tBuNH2 adsorbed on amorphous HfO2 with 6.7 OH per nm², coverage 0.84 × 10¹⁴ cm⁻², molecular state / r²SCAN+rVV10 (remark: not checked against measurements; one small patch, and a learned potential made the glass) / binding energy to the surface (negative if bound): -1.38 eV
O2 adsorbed on Ru(0001) precovered with 2.0 tmm per nm², 1.02 nm² cell, tmm: trimethylenemethane / RPBE//rev-vdW-DF2 (remark: the same calculation in rev-vdW-DF2 missed its lab check on clean surfaces; an adsorbed state may be short-lived; it may split as it lands) / ΔE_ads (negative for stable adsorption): -1.51 eV
CO2 adsorbed on Mo(110) / RPBE//rev-vdW-DF2 (remark: the same calculation in rev-vdW-DF2 missed its lab check) / ΔE_ads (negative for stable adsorption): -0.58 eV / formation energy (gas-phase references: H2O, CH4, H2): 1.44 eV
H2S on amorphous SiO2 with 4.1 OH/nm², coverage 0.69 × 10¹⁴ cm⁻², molecular state / ωB97M-V//r²SCAN+rVV10 (remark: the same calculation in r2SCAN+rVV10 missed its lab check; one small patch, and a learned potential made the glass; the surface is metastable, as it has a lower form) / binding energy to the surface (negative if bound): -0.46 eV